{"compound": "molecule of H₂ occupying an interstice of a low-density amorphous InGaZnO₄ network (mass density 5.24 g/cm³)", "system": "Fermi level at the conduction band minimum, against H2 gas", "method": "HISS", "remark": "a learned potential made the glass; not checked against measurements", "spread (1σ) in formation energy over sites adjacent to voids for H₂ that stays intact at charge 0 [eV]": 0.03}